formula  system  method  remark  log10(rate on TiN(100) / rate on SiO2) at 150 °C  log10(rate on TiN(100) / rate on SiO2) at 250 °C  log10(rate on TiN(100) / rate on SiO2) at 350 °C
bare TiN(100) versus amorphous SiO2 with 4.1 OH per nm²  initial uptake of bis(tert-butylimido)bis(dimethylamido)molybdenum after the inhibitor acetylacetone (enol) (100 Pa; a full layer wherever it stays), precursor pressure of 10 Pa  transition-state theory on r2SCAN+rVV10 (no better than guessing on published processes)  this method missed its lab check on sticking probabilities; first steps on ideal surfaces, not a film's selectivity; one patch of a glass that a learned potential made; the slab has a lower form; this approach missed its lab check on selectivity; uptake on SiO2 may be too high; uptake on TiN(100) may be too low  -50.5  -43.0  -37.9